Simulation summary

Crystal & Space group & Case & Method & Speed of sound (shear waves, polycrystal) [km s⁻¹] & Debye temperature from elastic constants [K] & experiment \\
\hline
AlGa3GeAs2Se & Cm & - & MACE-MPA-0+D3(BJ) (machine-learned potential) & 2.393 & 279.7 & - \\
Hf1 O6 Pb2 Ti1 & Imm2 & - & DFT (PBEsol) & 2.364 & 326.7 & - \\
Cd1 La4 Ni1 O4 & Cmmm & - & hybrid DFT (HSE06) & 1.651 & 198.2 & - \\
Ba3 O1 S2 Se2 Si1 & Cm & - & MACE-MPA-0 (machine-learned potential) & 1.910 & 204.9 & - \\
Bi1 Br5 I1 In1 Rb2 & P1 & - & DFT (r2SCAN) & 1.009 & 97.68 & - \\
hcp Pb & - & initially C2/m & DFT (PBEsol) & 1.079 & 117.0 & Pb (Fm-3m): transverse speed of sound 0.7 km/s (isotropic); Pb (fcc, Fm-3m): Debye temperature 88 K (298 K) \\
As1 Be1 Ge1 P1 & I2_12_12_1 & - & DFT (PBEsol) & 3.732 & 465.1 & - \\
Ca4 Cd4 Ge1 Si3 & I4mm & - & PET-OMat-S (machine-learned potential) & 2.560 & 294.3 & - \\